Task: estimate the r2SCAN+rVV10 result for RuIrTe4 (space group P21/c).
Answer: shear modulus 78 GPa and E 194 GPa

Task: estimate the r²SCAN result for ordered Hf0.4Zr0.2Ti0.4OsIrAl (space group I-4m2).
Answer: ρ 14.44 g cm⁻³, energy relative to the most stable decomposition products 17 meV atom⁻¹ and cohesive energy 7.00 eV per atom

Task: estimate the r²SCAN result for PrRhS3 (space group Pnma).
Answer: formation energy per atom -1.49 eV per atom

Q: What does HSE give for Hf7SnO16 (space group P1)?
A: The calculated fundamental gap including spin–orbit effects is 5.16 eV.

Q: What does r2SCAN+U give for the (31-2) face of copper(I) vanadate (space group C2/c) (on: cation)?
A: The E_ads (CO, metal/metalloid ion site) is -1.41 eV, the E_ads (H2O, metal/metalloid ion site) is -1.09 eV and the cation-site adsorption energy of CO relative to that of H2O is -0.32 eV.

Q: What does r2SCAN+rVV10 give for WONF (space group Pnma)?
A: The shear modulus is 46 GPa and the E is 110 GPa.

Q: What does r2SCAN+U give for SrTi16V7O40 (space group P-1) (remark: the magnetic order is undecided)?
A: The max. atomic moment is 2.08 μB, the magnetisation μ0M is 0.05 T and the energy of the lowest non-ferromagnetic order relative to the ferromagnetic state is -5 meV per magnetic atom.

Task: estimate the r2SCAN+rVV10 result for the (110) face of lithium beryllium silicate (space group I-42m) (remark: may be polar).
Answer: surface energy 2.77 J m⁻²